Calculated properties

r²SCAN+rVV10 run on a free-standing (101) film of 5 cation layers cut from tetragonal (P42/nmc) HfO2, indexed on a 3.6 × 3.6 × 5.2 Å cell, with 4 × (O added as a peroxide) on each face per 45 Å² cell (remark: not checked against measurements; it may have no barrier to the lower form; only metastable; the k-mesh can miss a band edge) finished: ionisation energy (mean of both faces) = 7.73 eV, electron affinity (mean of both faces) = 4.14 eV
HSE06 on r²SCAN geometries run on a-InGaZnO (In:Ga:Zn = 2:1:1), In atom (bonded to 5 O; to 6 O without the defect; 2.02 Å from the defect) at an O vacancy holding one H (charge -1; as H on metal; the missing O was bonded to 1 In, 1 Ga and 1 Zn; nearest metals Zn at 1.5 Å, Ga at 1.8 Å, In at 2.0 Å, Ga at 2.7 Å and Zn at 3.5 Å) (remark: such values missed their lab check, which had only other elements; a learned potential made the glass; the structure isn't a minimum in HSE06; it may ionize in a larger cell; metals trap two of the electrons, and in HSE06 such forms are almost never as stable as charge +1; the sign means little, as η is near 1) finished: quadrupole coupling C_Q of ¹¹⁵In = -225 MHz